DFT results

| Formula | Symmetry | Method | Atomic volume [Å3/atom] |
|---|---|---|---|
| K2Na2OI2 | I4/mmm | DFT (PBEsol) | 30 |
| GaAl₂P₂N | P3m1 | DFT (PBE) | 17 |